{"formula": "Hg2In3", "sg": "I-43d, no. 220", "xc": "r²SCAN, from the optical spectrum", "intraband plasma frequency [eV]": 3.60}